First-principles data

DFT (PBE) predicts that Mn3Ni3Sn2 in Pm (-2.4% [100] uniaxial strain) has a lattice parameter along the a axis of 5.301 Å, a b of 4.386 Å, a lattice constant c of 5.479 Å, a theoretical density of 8.541 g/cm^3, an average distance from each atom to its closest neighbor of 2.542 Å and a min. Mn–1NN distance of 2.449 Å. DFT (PBEsol) predicts that Tl2ZnHgBr6 in P4/mmm (pressure: 4.5 GPa) has a lattice parameter along the a axis of 5.141 Å, a lattice constant c of 10.26 Å, a theoretical density of 7.069 g/cm^3, an average distance from each atom to its closest neighbor of 2.704 Å and a mean Tl-site bond distance (CN = 12) of 3.635 Å.